Simulation summary

Task: estimate the r2SCAN on r2SCAN+rVV10 geometries result for a surface Hf atom (bonded to 6 O, and to Cl of the adsorbate; 3.2 Å below the adsorbate-free surface's top heavy atom) beside reacted SiCl4 (split into Cl3Si (on O) and Cl (on Hf)) on amorphous HfO2 with 6.7 OH per nm² (coverage 0.84 per nm²) (remark: one small patch, and a learned potential made the glass; other products may be lower).
Answer: ground-state QTAIM charge of Hf 2.62 e and Bader charge on Hf in the core-hole state, including the charge of the hole 2.75 e